Calculated properties

gaseous LaCl2(NiPr2)⁺, doublet, cation of: dichloro(diisopropylamido)lanthanum
functional: ωB97X-D3(BJ)
q_Hirshfeld(La): 0.96 e
Hirshfeld partial charge on each chlorine atom: -0.26 e
q_Hirsh(NiPr₂): 0.56 e
Hirshfeld spin population on the La atom: 0.03
per-atom Cl Hirshfeld spin population: 0.01
Hirshfeld spin population on the diisopropylamido ligand: 0.96